Computed values

## tetragonal Pd₁₃Zn₃ (space group I4/mmm, #139)
r²SCAN results
net magnetic moment μ: 0.00 μB/atom

## (123)-oriented tetragonal NaCu₇P₈N₁₆ surface (space group I4̄, #82)
r²SCAN results
remark: may be polar
surface formation energy: 1.63 J m⁻²

## rhombohedral BiAs (space group R3m, #160)
r2SCANh results
calculated bandgap: 0.13 eV

## orthorhombic Zn₂TaN₃ (space group Cmc2₁, #36), interstitial Fe atom
r2SCAN, against HSE06's band edges results
donor ionization energy: 1.00 eV
acceptor transition level relative to the valence band maximum: 3.31 eV
deepest defect level measured from the nearest band edge: 1.72 eV

## tetragonal Pt₅Ge₂ (space group P4/mmm, #123)
r²SCAN results
ρ_calc: 16.86 g/cm³
formation energy with respect to competing phases: 59 meV atom⁻¹
atomisation energy per atom: 5.47 eV/atom
DOS at EF: 0.13 per eV per atom

## triclinic Ba₄Sn₁₁RuO₁₆ (space group P1, #1)
HSEsol results
calculated bandgap: 1.63 eV

## Cd3ZnTe4 (space group I-42m), interstitial Na
a hydrogen-like model (on r2SCAN's band mass) results
remark: a hydrogen-like estimate
donor ionization energy: 0.01 eV
deepest defect level measured from the nearest band edge: 0.01 eV

## monoclinic Ba₃InN (space group C2/m, #12)
r²SCAN results
heat of formation: -0.60 eV/atom

## hexagonal Ta₂FeAl₃ (space group P6₃/mmc, #194), pair: Al Fe
PET-OMATPES, in a cluster expansion on structures that the potential relaxed and DFT didn't results
E_ord (MLIP-CE): 4 meV atom⁻¹

## hexagonal BaPd₂Au₃ (space group P6/mmm, #191)
r²SCAN results
heat of formation: -0.55 eV/atom

## tetragonal MnAl₄ (space group I4/m, #87)
r²SCAN results
atomic volume: 14.8 Å³/atom

## W31In (space group Fm-3m)
r²SCAN results
heat of formation: 0.06 eV/atom